With HISS, we obtain for the (11-20) surface of KPbP in P63mc (4.1 Å film) an EA of 1.92 eV. With HSEsol, we obtain for rhombohedral Mg3V2O8 (0001) in R-3m (9.1 Å thick film) an EA of 5.10 eV. Calculations on a thin (100)-oriented layer of BaAl2S4 (approximately 8 Å thick, indexed in the ordered unit cell, with O on the outermost S sites) with DFT (r2SCAN) yield an EA of 2.11 eV. Calculations on the (10-10) surface of BaGdO3 in R-3c (7.1 Å film) with DFT-PBEsol yield an EA of 4.74 eV. With TM, we obtain for a sheet of HfZrTiS6 an EA of 5.50 eV. Calculations on monoclinic CsTlTeSe2 (010) in C2/m (8.1 Å thick film) with hybrid DFT (HSE06) yield an EA of 3.50 eV. With r2SCAN+SOC, we obtain for orthorhombic ScCuSnS3 (110) in Cmc2_1 (7.2 Å thick film) an EA of 3.72 eV. Calculations on triclinic LiC2HO2 (010) in P-1 (4.7 Å thick film) with HSE06@PBE yield an EA of 2.90 eV. Calculations on the (010) surface of Rb2Li2PbO4 in C2/m (6.9 Å film) with DFT (LDA) yield an EA of 3.56 eV. Calculations on rhombohedral Li6UO6 (10-11) in R-3m (5.2 Å thick film) with DFT (r2SCAN) yield an EA of 2.52 eV. With HISS, we obtain for the (11-20) surface of LaMnSbO6 in P312 (5.1 Å film) an EA of 4.62 eV. With hybrid DFT (HSE06), we obtain for the (100) surface of CeCuOTe in P4/nmm (4.0 Å film) (remark: doubtful) an EA of 2.47 eV.